First-principles data

| formula | symmetry | case | functional | lattice thermal conductivity within one 100 nm grain (a) [W/(m K)] | lattice thermal conductivity within one 100 nm grain (b) [W/(m K)] | lattice thermal conductivity within one 100 nm grain (c) [W/(m K)] |
|---|---|---|---|---|---|---|
| MgFeSiO4 | Pnma | at 600 K | r2SCAN+U | 2.0 | 3.3 | 3.4 |
| AgAsO$_{4}$ | No. 15 | 600 K | r2SCAN meta-GGA | 4.7 | 1.6 | 3.9 |